First-principles data

According to r²SCAN, ThCr2Si2-type Co₂SrSi₂ (I4/mmm, No. 139) has a mean energy of a set of vacancies of 2.07 eV. According to r2SCAN+rVV10, Bi₄As₃Se (Pm, No. 6) has a shear modulus of 17 GPa and a Young's modulus of 45 GPa. According to r²SCAN, the (120) facet of orthorhombic zirconium(IV) molybdate has a surface energy of 0.6 J/m2. At the r2SCAN+rVV10 level, Ba2IrO5 (Pnma) shows an elongation of the equilibrium shape of 1.51, a flatness of the equilibrium shape of 1.18, a share of the equilibrium shape on its main form of face of 37 %, a mean surface energy of the equilibrium shape of 0.864 J/m², a formation energy of a 5 nm particle of -2.023 eV per atom and a sphericity of the equilibrium shape of 0.90. At the r²SCAN level, ordered Ga₀.₂Al₀.₈Sb (R3m, No. 160) shows a density of 4.46 g/cm³, an energy above competing phases of 1 meV/atom and a cohesive energy of 3.25 eV/atom. At the r²SCAN level, Hf₂CN₄ (P3̄m1, No. 164) shows a net magnetic moment of 0.0 μB/atom. According to HSE06 (on a learned potential's structures, which DFT didn't relax again where its forces were small, with any size correction from that potential's own relaxations, and in HSE06's lattice), beta-YPS (C2/m, No. 12) has a migration barrier for interstitial Cu along the easiest path, by HSE06 of 0.436 eV. At the r2SCAN+rVV10 level, CsMoO2F3 (Imma) shows a computed band gap of 3.9 eV. At the r²SCAN level, a neutral Nb vacancy in Nb7Ga (Im-3m) shows a change of the net moment by a vacancy of 0.00 μB. According to r²SCAN, IrMn₃Nb₂ (P6₃/mmc, No. 194) has a density of 10.09 g/cm³, an energy above competing phases of 7 meV/atom, a cohesive energy of 5.22 eV/atom and a states at Fermi level of 0.64 per eV per atom. According to the study of a defect in HSE06 (with r2SCAN's lattice and size correction), the Te_Zr defect in ordered Hf₀.₅Zr₀.₅O₂ (P1̄, No. 2) has a defect's donor level by HSE06, below the conduction-band bottom of 3.45 eV and a defect's deepest level by HSE06, from the nearer band edge of 1.97 eV. According to r2SCANh, Mg₃₂GeC₁₅ (Im3̄m, No. 229) has a computed band gap of 1.3 eV. At the r²SCAN level, Hf₃Te₄ (P6₃/m, No. 176) shows a density of 8.48 g/cm³, an energy above competing phases of 13 meV/atom, a cohesive energy of 4.90 eV/atom and a states at Fermi level of 0.32 per eV per atom. According to r2SCAN+rVV10, BiAu₂Ca₂ (P4/mbm, No. 127) has a bulk modulus of 59 GPa. At the r²SCAN level, IrTaTi₄ (C2/m, No. 12) shows a largest atomic moment of 0.39 μB, a magnetisation of 0.00 T, a size of the spin polarisation at Fermi level of 0.00 % and a lead of parallel spins over the best other order of -7 meV per magnetic atom. At the HSE level, V₁₂ZnCa₃O₃₂ (C2/m, No. 12) (remark: the magnetic order is undecided) shows a net magnetic moment of 0.1 μB/atom. At the r²SCAN level, the (101̄) facet of Au₃MgSr₃ (C2/m, No. 12) shows a work function of 2.8 eV. At the r2SCAN+rVV10 level, MnYB (P4/nmm, No. 129) shows a density of 5.17 g/cm³, an energy above competing phases of 53 meV/atom, a cohesive energy of 5.03 eV/atom and a states at Fermi level of 0.54 per eV per atom. At the r²SCAN level, Zn₂HgMgSe₄ (I4̄2m, No. 121) shows an electronic permittivity of 6.50. At the r2SCAN+U (on a learned potential's structures, which DFT didn't relax again where its forces were small, with any size correction from that potential's own relaxations) level, MnFe₇P₈O₃₂ (Pm, No. 6) shows a migration barrier for interstitial H along the easiest path of 0.277 eV. At the HSE level, Hf3TiO8 (I-42m) shows a computed least direct gap of 5.41 eV, a density of 9.05 g/cm³ and an energy above competing phases of 44 meV/atom. According to r²SCAN, Be₁₅CuO₁₆ (Cm, No. 8) has a formation energy of -2.8 eV/atom. At the HSE level, SnCd₂SiP₄ (I4̄, No. 82) shows a computed band gap of 2.0 eV. At the r²SCAN level, Ca2Rh2Al (Immm) shows a density of 5.09 g/cm³, an energy above competing phases of 5 meV/atom, a cohesive energy of 4.40 eV/atom and a states at Fermi level of 0.42 per eV per atom. At the r2SCAN+rVV10 level, Ge₅Te₇ (C2/m, No. 12) shows a volume of 29 Å³/atom. At the rev-vdW-DF2 level, 1T-tantalum disulphide shows a net magnetic moment of 0.0 μB/atom. At the GGA-PBEsol level, CoLa₃Ge₃ (C2/m, No. 12) shows a density of 7.15 g/cm³, an energy above competing phases of 54 meV/atom and a states at Fermi level of 0.94 per eV per atom. At the r2SCAN+rVV10 level, Cs4TlBi3 (P21/c) shows a shear modulus of 7 GPa and a Young's modulus of 17 GPa. According to r2SCAN+rVV10, the (0001) surface of Pd4H3 (R-3m) has a surface energy of 0.9 J/m2. According to r²SCAN, Ni₄₇Ge₁₆P (I4/mmm, No. 139) has a volume of 11 Å³/atom. According to r²SCAN, Sc2GeTe4 (R-3m) has a volume of 30 Å³/atom. At the HSE level, HfCa₄N₄ (P1̄, No. 2) shows a complexity factor of the holes in HSE06 of 1.3, a hole mass in HSE06, in the lightest direction of 1.46 mₑ, a hole mass in HSE06, in the heaviest direction of 9.18 mₑ, a least vertical distance from the holes' band to the next, near its edge, in HSE06 of 0.10 eV, an assured complexity factor of the holes in HSE06 of 1.3 and an assured density-of-states mass of the holes in HSE06 of 2.63 mₑ.